Calculated properties

Task: estimate the DFT-PBEsol result for CoNiGeSi (100) in P2_1 (thickness t = 9.0 Å).
Answer: surface energy 1.13 J/m2

Q: What does DFT-PBE give for TaNb2P3 (11-20) in P-6m2 (thickness t = 6.7 Å)?
A: The surface energy is 2.36 J/m2.

Task: estimate the PET-OMat-S (machine-learned potential) result for Sc2Ni2In (100) in P4/mbm (thickness t = 7.1 Å).
Answer: surface energy 1.38 J/m2

Task: estimate the WC result for the (100) surface of Pt2Si in I4/mmm (6.0 Å film) (remark: doubtful: it includes the strain energy of another functional's geometry).
Answer: surface energy 1.87 J/m2

Task: estimate the DFT-PBEsol result for the (11-20) surface of AlCu in P-6m2 (6.9 Å film).
Answer: surface energy 1.26 J/m2

Task: estimate the BLYP result for antifluorite Li2S (110) (thickness t = 6.0 Å) (remark: doubtful: it includes the strain energy of another functional's geometry).
Answer: surface energy 0.44 J/m2

Task: estimate the DFT-PBEsol result for GaAlB2N4 (010) in Cm (thickness t = 5.7 Å).
Answer: surface energy 1.33 J/m2

Q: What does DFT-PBEsol give for PtNiSi2 (010) in Pmc2_1 (thickness t = 5.9 Å) (remark: doubtful: it includes the strain energy of another functional's geometry)?
A: The surface energy is 2.43 J/m2.